Simulation summary

4H-SiC, defect pair of P at the C position and As at the Si position (PC–AsSi), hexagonal (h) C site and quasicubic (k) Si site, spin moment 0 μB (q = +2) and 1 μB (q = +1), metastable at q = +2
functional: HISS
remark: the same atoms are lower as another defect; one charge is never the lowest (negative U); the pair isn't bound at some charges; such values missed their lab check
E(q = +2, Req of q = +1) − E(q = +2, Req of q = +2): 0.83 eV
dimensionless Huang–Rhys coupling constant S for the defect relaxing in charge state +2 from its charge +1 geometry: 21
effective phonon frequency ħΩ for charge state +2 in the +2/+1 configuration coordinate diagram: 36 meV
effective phonon frequency ħΩ for charge state +1 in the +2/+1 configuration coordinate diagram: 31 meV
0 K emission peak width (FWHM) for capture of a VBM hole by the +1 charge state: 0.45 eV

GaN, defect pair of the N vacancy and Fe at the Ga position (VN–FeGa), M_tot = 5 μ_B at q = +1, M_tot = 4 μ_B at q = 0
functional: r2SCAN meta-GGA
remark: such values missed their lab check
E(q = +1, Req of q = 0) − E(q = +1, Req of q = +1): 0.55 eV
dimensionless Huang–Rhys coupling constant S for the defect relaxing in charge state +1 from its charge 0 geometry: 17
effective phonon frequency ħΩ for charge state +1 in the +1/0 configuration coordinate diagram: 27 meV
E(q = 0, Req of q = +1) − E(q = 0, Req of q = 0): 0.51 eV
dimensionless Huang–Rhys coupling constant S for the defect relaxing in charge state 0 from its charge +1 geometry: 15
effective phonon frequency ħΩ for charge state 0 in the +1/0 configuration coordinate diagram: 26 meV

ordered Hf₀.₅Zr₀.₅O₂ in Pc, defect pair of the O vacancy and Si at the Hf position (VO–SiHf), O site, CN = 2 Hf + 1 Zr, ⟨d⟩ = 2.11 Å, M = 1 μB (q = -1) and 0 μB (q = -2)
functional: DD-r²SCAN
remark: it has rearranged away from the named sites; a lower electronic state was found; such values missed their lab check
E(q = -1, Req of q = -2) − E(q = -1, Req of q = -1): 1.03 eV
dimensionless Huang–Rhys coupling constant S for the defect relaxing in charge state -1 from its charge -2 geometry: 38
effective phonon frequency ħΩ for charge state -1 in the -1/-2 configuration coordinate diagram: 22 meV
E(q = -2, Req of q = -1) − E(q = -2, Req of q = -2): 0.94 eV
dimensionless Huang–Rhys coupling constant S for the defect relaxing in charge state -2 from its charge -1 geometry: 25
effective phonon frequency ħΩ for charge state -2 in the -1/-2 configuration coordinate diagram: 30 meV

Si, defect pair of an interstitial Mn atom and B at a substitutional site (Mnᵢ–B_Si), M_tot = 5 μ_B at q = +1, M_tot = 4 μ_B at q = 0
functional: r2SCAN meta-GGA
remark: such values missed their lab check
E(q = +1, Req of q = 0) − E(q = +1, Req of q = +1): 0.07 eV
dimensionless Huang–Rhys coupling constant S for the defect relaxing in charge state +1 from its charge 0 geometry: 2.5
effective phonon frequency ħΩ for charge state +1 in the +1/0 configuration coordinate diagram: 27 meV
E(q = 0, Req of q = +1) − E(q = 0, Req of q = 0): 0.06 eV
dimensionless Huang–Rhys coupling constant S for the defect relaxing in charge state 0 from its charge +1 geometry: 2.3
effective phonon frequency ħΩ for charge state 0 in the +1/0 configuration coordinate diagram: 27 meV

alpha-quartz SiO₂, defect pair of Zr at the Si position and Zr at the Si position (ZrSi–ZrSi), M_tot = 1 μ_B at q = +1, M_tot = 0 μ_B at q = 0
functional: HSE06 hybrid DFT
remark: it has rearranged away from the named sites; the pair isn't bound at some charges; such values missed their lab check
E(q = 0, Req of q = +1) − E(q = 0, Req of q = 0): 2.14 eV

monoclinic Ga₂O₃, defect pair of the O vacancy and S at the O position (VO–SO), on O bonded to 3 Ga at 1.91 Å on average and O bonded to 3 Ga at 1.91 Å on average, magnetization 1 μB per cell at charge +1 and 0 μB per cell at charge 0, not the lowest-energy form at charge 0
functional: HSE06 hybrid DFT
remark: one charge is never the lowest (negative U); such values missed their lab check
E(q = +1, Req of q = 0) − E(q = +1, Req of q = +1): 1.64 eV
dimensionless Huang–Rhys coupling constant S for the defect relaxing in charge state +1 from its charge 0 geometry: 60
effective phonon frequency ħΩ for charge state +1 in the +1/0 configuration coordinate diagram: 24 meV
E(q = 0, Req of q = +1) − E(q = 0, Req of q = 0): 1.21 eV
dimensionless Huang–Rhys coupling constant S for the defect relaxing in charge state 0 from its charge +1 geometry: 44
effective phonon frequency ħΩ for charge state 0 in the +1/0 configuration coordinate diagram: 23 meV

rhombohedral LaAlO₃ in R3̄c, Al vacancy (VAl), net magnetization 2 μB (q = +1), 1 μB (q = 0), metastable geometry for q = 0
functional: DD-r²SCAN
remark: the same atoms are lower as another defect; such values missed their lab check
E(q = +1, Req of q = 0) − E(q = +1, Req of q = +1): 1.12 eV
dimensionless Huang–Rhys coupling constant S for the defect relaxing in charge state +1 from its charge 0 geometry: 36
effective phonon frequency ħΩ for charge state +1 in the +1/0 configuration coordinate diagram: 25 meV
E(q = 0, Req of q = +1) − E(q = 0, Req of q = 0): 1.60 eV
dimensionless Huang–Rhys coupling constant S for the defect relaxing in charge state 0 from its charge +1 geometry: 50
effective phonon frequency ħΩ for charge state 0 in the +1/0 configuration coordinate diagram: 28 meV

bixbyite In₂O₃, defect pair of an interstitial H atom and C at the O position (Hᵢ–C_O), M_tot = 1 μ_B at q = 0, M_tot = 0 μ_B at q = -1
functional: DD-r²SCAN
remark: one charge is never the lowest (negative U); such values missed their lab check
E(q = 0, Req of q = -1) − E(q = 0, Req of q = 0): 0.91 eV
dimensionless Huang–Rhys coupling constant S for the defect relaxing in charge state 0 from its charge -1 geometry: 24
effective phonon frequency ħΩ for charge state 0 in the 0/-1 configuration coordinate diagram: 33 meV
E(q = -1, Req of q = 0) − E(q = -1, Req of q = -1): 1.08 eV
dimensionless Huang–Rhys coupling constant S for the defect relaxing in charge state -1 from its charge 0 geometry: 26
effective phonon frequency ħΩ for charge state -1 in the 0/-1 configuration coordinate diagram: 38 meV

cassiterite (SnO₂), C at the O position (CO), M_tot = 1 μ_B at q = +3, M_tot = 0 μ_B at q = +2
functional: DD-r²SCAN
remark: it has rearranged away from the named sites; the same atoms are lower as another defect; from an extrapolated curve; such values missed their lab check
E(q = +2, Req of q = +3) − E(q = +2, Req of q = +2): 1.96 eV

wurtzite AlN in P63mc, Sc on Al's site next to interstitial H, net spin 0 μB at charge +1 and 1 μB at charge 0, in a metastable form at charge 0
functional: HSE06 hybrid DFT
remark: one charge is never the lowest (negative U); such values missed their lab check
E(q = +1, Req of q = 0) − E(q = +1, Req of q = +1): 1.13 eV
dimensionless Huang–Rhys coupling constant S for the defect relaxing in charge state +1 from its charge 0 geometry: 20
effective phonon frequency ħΩ for charge state +1 in the +1/0 configuration coordinate diagram: 52 meV
E(q = 0, Req of q = +1) − E(q = 0, Req of q = 0): 0.86 eV
dimensionless Huang–Rhys coupling constant S for the defect relaxing in charge state 0 from its charge +1 geometry: 15
effective phonon frequency ħΩ for charge state 0 in the +1/0 configuration coordinate diagram: 49 meV

C in Fd-3m, In on C's site, net spin 1 μB at charge 0 and 0 μB at charge -1
functional: r2SCAN meta-GGA
remark: such values missed their lab check
E(q = 0, Req of q = -1) − E(q = 0, Req of q = 0): 0.09 eV
dimensionless Huang–Rhys coupling constant S for the defect relaxing in charge state 0 from its charge -1 geometry: 1.3
effective phonon frequency ħΩ for charge state 0 in the 0/-1 configuration coordinate diagram: 73 meV
E(q = -1, Req of q = 0) − E(q = -1, Req of q = -1): 0.16 eV
dimensionless Huang–Rhys coupling constant S for the defect relaxing in charge state -1 from its charge 0 geometry: 2.0
effective phonon frequency ħΩ for charge state -1 in the 0/-1 configuration coordinate diagram: 78 meV